Calculated properties

When tetragonal Ca2IrNi3P4 (space group P-4m2) (under an applied pressure of 8 GPa) is calculated with HSE06, the volume per atom is 13.8 A^3/atom.
We ran PET-OMat-S (machine-learned potential) on tetragonal LaCoGa5 (space group P4/mmm) and found that its volume per atom is 18.9 A^3/atom.